monoclinic Ga8Ru3Y3 in C2/m, monoclinic, Sc_Y (16-fold site), on 1 of 6 sublattice sites | PBEsol | N(E) within ~0.4 eV of EF 0.536 states/eV per atom
MnFe5Al6 in Cmmm, (010) surface, 18.2 Å film | PBEsol | work function φ 4.60 eV
monoclinic Pt2V2S3Se5 in Cm, monoclinic, P_S (site 2 of 3), on 1 of 6 sublattice sites | HSE06+D3(BJ) (remark: doubtful: it includes the strain energy of another functional's geometry) | substitution energy E_sub 1.42 eV
tetragonal RuTi5 in P4/mmm, tetragonal, (110) surface plane, t_film = 4.3 Å | PBEsol | calculated band gap Eg 0.00 eV